Computed values

* Na3WO4Cl [P4/nmm]: r2SCAN meta-GGA field gradient Vzz (Cl) -2.06 ×10²¹ V/m², field gradient's asymmetry (Cl) 0.00, quadrupole coupling size (Cl) 4.06 MHz, highest NQR line (Cl) 2.03 MHz